Simulation summary

compound; symmetry; case; theory; lowest optical phonon at the zone centre (negative if imaginary) [cm⁻¹]
C4H8I4Sn; P-421c; 6 GPa; r²SCAN+D3(BJ); -33.57